DFT results

According to r2SCAN+D3(BJ), AgNS2 in Imm2 (remark: doubtful) has an electronic density of states near the Fermi level (within about 0.2 eV) of 0.397 states/eV per atom.
At the LDA level, gold gallium selenide (AuGaSe2) in P3m1 shows an electronic density of states near the Fermi level (within about 0.2 eV) of 0.330 states/eV per atom and an average vF of 3.144 10⁵ m/s.
At the LDA (VWN) level, ZnSnSeTe in R3m shows an electronic density of states near the Fermi level (within about 0.2 eV) of 0.257 states/eV per atom and an average vF of 6.529 10⁵ m/s.
At the LDA level, fluorite-type Al2Pt in Fm-3m shows an electronic density of states near the Fermi level (within about 0.2 eV) of 0.389 states/eV per atom and an average vF of 9.973 10⁵ m/s.
According to PBEsol, vanadium niobium silicide (VNbSi2) in R-3m has an electronic density of states near the Fermi level (within about 0.2 eV) of 0.817 states/eV per atom and an average vF of 3.803 10⁵ m/s.
At the r2SCAN+rVV10 level, WHfSe2Te2 in P2/m shows an electronic density of states near the Fermi level (within about 0.2 eV) of 0.552 states/eV per atom.
According to LDA, hafnium iridium silicide (Hf3IrSi4) in Pm (using the Ti3IrSi4 cell parameters) has an electronic density of states near the Fermi level (within about 0.2 eV) of 0.360 states/eV per atom.
According to r²SCAN, Ge3C in R3m has an electronic density of states near the Fermi level (within about 0.2 eV) of 0.114 states/eV per atom.
At the PBEsol level, CsCl-type InPd (under 5 GPa) shows an electronic density of states near the Fermi level (within about 0.2 eV) of 0.328 states/eV per atom, an average vF of 10.89 10⁵ m/s and a melting point of 1589 K. Experimentally, InPd (CsCl type, Pm-3m) at ambient pressure has a melting point of 1285 °C.
At the PBEsol level, α-Zr in P63/mmc shows an electronic density of states near the Fermi level (within about 0.2 eV) of 1.022 states/eV per atom, an average vF of 3.338 10⁵ m/s, a direction-averaged Drude plasma frequency of 4.120 eV, an unscreened plasma energy in the basal plane of 3.961 eV, a c-axis Drude plasma frequency of 4.420 eV and a direction-averaged ρλ of 12.68 10⁻¹⁶ Ω m².
At the vdW-DF-C09 level, tin germanide (SnGe3) in R3m ((0001)-plane biaxial strain: +0.5%) shows an electronic density of states near the Fermi level (within about 0.2 eV) of 0.058 states/eV per atom.
At the PBE level, titanium niobium nitride (TiNbN2) in P4/mmm ((001)-plane biaxial strain: -0.8%) shows an electronic density of states near the Fermi level (within about 0.2 eV) of 0.453 states/eV per atom and an average vF of 7.916 10⁵ m/s.
According to LDA, platinum cobalt oxide (PtCoO2) in R-3m (remark: doubtful) has an electronic density of states near the Fermi level (within about 0.2 eV) of 0.155 states/eV per atom and an average vF of 6.595 10⁵ m/s.
According to RPBE, AgAu2Sn in F-43m (remark: doubtful) has an electronic density of states near the Fermi level (within about 0.2 eV) of 0.278 states/eV per atom.
At the PBEsol level, In2PSb in P3m1 (remark: doubtful) shows an electronic density of states near the Fermi level (within about 0.2 eV) of 0.056 states/eV per atom.
According to r²SCAN, intermetallic GdPtHgMg in F-43m has an electronic density of states near the Fermi level (within about 0.2 eV) of 0.552 states/eV per atom, an average vF of 7.283 10⁵ m/s, a spin polarization near the Fermi level of -0.15 % and a largest atomic spin magnetic moment of 7.089 Bohr magnetons.
According to r²SCAN, intermetallic NbNi4Sn in F-43m has an electronic density of states near the Fermi level (within about 0.2 eV) of 0.536 states/eV per atom, a spin polarization near the Fermi level of -30.36 % and a largest atomic spin magnetic moment of 0.293 Bohr magnetons.
According to PBEsol, Fe2RhCo in Cmmm (+1.5% biaxial strain in the (100) plane) has an electronic density of states near the Fermi level (within about 0.2 eV) of 0.914 states/eV per atom, a spin polarization near the Fermi level of -62.26 %, a largest atomic spin magnetic moment of 2.908 Bohr magnetons, a strain-induced change in total energy of 3.907 meV atom⁻¹ and an average in-plane normal stress (+ tensile, − compressive) of 3.748 GPa.
At the LDA (VWN) level, Ta4CN3 in Cmmm shows an electronic density of states near the Fermi level (within about 0.2 eV) of 0.349 states/eV per atom.
According to WC, η-Sn4Au in Ccce (+1% biaxial strain parallel to (001), zero out-of-plane strain) has an electronic density of states near the Fermi level (within about 0.2 eV) of 0.469 states/eV per atom.
At the PBEsol level, CrNi4 in I4/m (on the lattice of NbNi4) shows an electronic density of states near the Fermi level (within about 0.2 eV) of 1.403 states/eV per atom and a spin polarization near the Fermi level of 3.72 %.
At the PBE level, InGa3N3Sb in Pmm2 shows an electronic density of states near the Fermi level (within about 0.2 eV) of 0.130 states/eV per atom.
According to PBEsol, hafnium zirconium nitride (Hf3Zr2N5) in Immm ([010] axis strained uniaxially by -3%) has an electronic density of states near the Fermi level (within about 0.2 eV) of 0.287 states/eV per atom, a strain-induced change in total energy of 21.14 meV atom⁻¹ and an axial stress under uniaxial loading (tensile positive) of -20.94 GPa.
According to PBE, a two-dimensional structure of nickel oxide (NiO) (under an in-plane biaxial strain of +1%) has an electronic density of states near the Fermi level (within about 0.2 eV) of 0.703 states/eV per atom, a spin polarization near the Fermi level of -47.86 %, a largest atomic spin magnetic moment of 0.908 Bohr magnetons, a strain-induced change in total energy of 4.374 meV atom⁻¹ and an average in-plane stress (tensile positive) of 1.849 N/m.